DFT (PBE) run on CsBa2Au2Cd (P4/mmm) finished: net spin moment = 0.0 μB/atom